Compound  Space group  Case  expt.  Theory  Remark  Result
Nb3CrN4  Imm2  -1% biaxial strain in the (010) plane  -  DFT-r2SCAN  -  computed band gap 0.00 eV
NaAuH2O2  Pm  -  -  DFT-PBE  doubtful: it includes the strain energy of another functional's geometry  ΔH_f -0.64 eV/atom
AgCdN  P-6m2  -  -  SevenNet-l3i5 (machine-learned potential)  -  bulk elastic modulus 75 GPa
Pb2ZrSnS6  Cm  -  -  MACE-MPA-0 (machine-learned potential)  doubtful: it relaxed to a cell whose proportions differ from the given one's by over 8%  mean atomic volume 28.2 A^3/atom
Tl2PbSnI6  P4/mmm  -  -  DFT-PBE  -  effective mass of electrons 0.14 m_0
AlCu  P4/mmm  -  -  PBE+D3  without LO-TO splitting  highest Γ-point phonon frequency 277 cm-1
Sc6Cr8Rh7Ga8  Fm-3m  -  -  DFT-PBE  -  ΔH_f -0.35 eV/atom
PdPt  P4/mmm  at the lattice parameters of NiPt  -  SevenNet-0 (machine-learned potential)  -  bulk elastic modulus 481 GPa
MnP-type FeAs  Pnma  under biaxial strain of +1.5% in the (001) plane  -  PET-OMat-S (machine-learned potential)  -  E(ε) − E(0) 4.743 meV atom⁻¹; direction-averaged in-plane stress σ_ip (positive for tension) 3.504 GPa
MnFePd2  Pmmm  at the lattice parameters of MnFeNi2  -  DFT-PBE  -  net magnetic moment μ 1.69 μB/atom
Bi2Se3  Pnma  at 3 GPa  -  DFT (LDA)  -  distance from Bi to its farthest first-shell neighbor 3.214 Å; relative change in volume ΔV/V_0 -5.605 %
CsLi3S2  P-3m1  under biaxial strain of -1% in the (0001) plane  -  DFT-r2SCAN  -  computed smallest valence-to-conduction band gap at the same k-point 3.322 eV
MnPtNi6  Pmm2  -  -  PET-OMat-S (machine-learned potential)  -  lowest zone-center optical phonon frequency (negative if imaginary) 108.6 cm-1
Co3NiSi8  Cmmm  (010) in-plane biaxial strain of +2%, no out-of-plane cell relaxation  -  DFT-PBE  -  electronic density of states near the Fermi level (within about 0.4 eV) 0.294 states/eV per atom; direction-averaged in-plane stress σ_ip (positive for tension) 6.786 GPa
WMoS2Se2  P-6m2  -  -  GFN1-xTB (tight binding)  -  elastic stiffness c13 11.97 GPa; elastic stiffness c33 78.22 GPa; elastic stiffness c44 9.30 GPa; polycrystalline Poisson's ratio ν (Hill average) 0.267
Na6SiWO8  P2  under biaxial strain of -0.5% in the (100) plane  -  DFT (LDA)  -  effective mass of electrons 3.18 m_0
ZnZrO3  R3c  -  -  SevenNet-l3i5 (machine-learned potential)  -  bulk elastic modulus 145 GPa
Sn3GeSi2N8  Pm  +1% biaxial strain in the (100) plane  -  DFT-PBE  -  lattice parameter along the a axis 8.293 Å; b lattice parameter 3.236 Å; c lattice constant 8.432 Å; density ρ 5.057 g/cm3; mean nearest-neighbour distance 1.860 Å; minimum first-shell coordination distance d_min of N 1.738 Å
In3GaSe4  P3m1  -  -  PBE+D3(BJ)  -  lowest zone-center optical phonon frequency (negative if imaginary) 18.99 cm-1
hexagonal CdTe  P63mc  -  CdTe (F-43m): bulk modulus 42.9 GPa  PET-OMAD-S (machine-learned potential)  -  bulk elastic modulus 40 GPa
MgVPCl  P4/mmm  -2.25% biaxial strain in the (001) plane  -  DFT-PBEsol  doubtful  electronic density of states near the Fermi level (within about 0.4 eV) 0.645 states/eV per atom
InGa2Sb3  Imm2  -  -  DFT-r2SCAN  -  computed smallest valence-to-conduction band gap at the same k-point 0.432 eV
HfSiO4  F-43m  (001) in-plane biaxial strain of -2.25%, no out-of-plane cell relaxation  -  HSE06@PBE  -  computed smallest valence-to-conduction band gap at the same k-point 6.428 eV
Al2SeS  P-6m2  at the lattice parameters of Ga2SeS  -  PET-OMAD-S+D3(BJ) (machine-learned potential)  without LO-TO splitting  highest Γ-point phonon frequency 477 cm-1